With HSE06+D3, we obtain for a two-dimensional (2D) nanosheet of Bi<sub>2</sub>Sb<sub>4</sub>SeTe<sub>8</sub> (Cm) (2 layers) (remark: doubtful) an ionization energy of 5.02 eV. Calculations on a (010) slab of ZrLu<sub>2</sub>O<sub>5</sub> (Cmcm) (10.9 Å film) with HISS+SOC yield a CBM depth below vacuum of 2.98 eV. With HSE06, we obtain for FeMnCo2Ni8 (P-31m) a volume of 11.7 Å3/atom. With r²SCAN+D3(BJ), we obtain for ordered ScAs<sub>0.25</sub>Sb<sub>0.75</sub> (Cmmm) a N(E) within ~0.4 eV of E<sub>F</sub> of 0.163 states/eV per atom. With mBEEF, we obtain for a (110) slab of InIr<sub>2</sub>Ti (P4/mmm) (4.2 Å film) an E<sub>vac</sub> − E<sub>F</sub> of 4.73 eV. Calculations on a (11-20) slab of NiMg<sub>2</sub>Si (P6<sub>3</sub>/mmc) (6.1 Å film) with PBEsol (remark: doubtful) yield a N(E) within ~0.2 eV of E<sub>F</sub> of 0.428 states/eV per atom. Calculations on AuNi<sub>2</sub>ZrHf (Cmmm) with PBEsol yield a volume of 15.7 Å3/atom. Calculations on In<sub>Mg</sub> in AgLaMgCa (P4mm) (1 in 8) with HSE12s yield a N(E) within ~0.4 eV of E<sub>F</sub> of 0.722 states/eV per atom. Calculations on a (100) slab of TiErSi (P4/nmm) (4.0 Å film) with r2SCAN yield a N(E) within ~0.2 eV of E<sub>F</sub> of 1.850 states/eV per atom, a spin polarization P close to the Fermi level of -69.92 % and a largest atomic spin magnetic moment of 2.883 μB. Calculations on Cr<sub>Be</sub> in B3 beryllium selenide (1 in 27) with PBEsol yield a cell spin magnetic moment of 4.001 μB and a largest atomic spin magnetic moment of 3.422 μB. Calculations on a (110) slab of GaNi<sub>8</sub>Pt<sub>2</sub> (C2/m) (6.9 Å film) with HISS yield a theoretical band gap of 0.00 eV. With HSE12s, we obtain for a neutral Hf vacancy (next to 3 C and 3 N) in Hf2TaC2N (P3m1) (54-atom cell) a N(E) within ~0.4 eV of E<sub>F</sub> of 0.184 states/eV per atom. Calculations on Ba substituting for Rb in RbAuC2 (P4/mmm) (1 in 8) with HSE06 yield a theoretical largest spacing between adjacent energy levels near the Fermi level of 2.788 eV and a theoretical energy of the lowest unoccupied state relative to the highest occupied state of 0.000 eV. Calculations on ScLuCF<sub>2</sub> (C2/m) with BEEF-vdW yield a bulk elastic modulus of 57 GPa. Calculations on Pd<sub>8</sub>SbSe<sub>2</sub> (C2/m) with PET-MAD-S 1.6 (machine-learned potential) yield a volume of 16.5 Å3/atom. Calculations on tantalum-site vanadium in NbTaY<sub>2</sub>O<sub>8</sub> (Cm) (1 in 4) with r²SCAN+rVV10 yield a theoretical largest spacing between adjacent energy levels near the Fermi level of 3.101 eV and a theoretical energy of the lowest unoccupied state relative to the highest occupied state of 3.101 eV.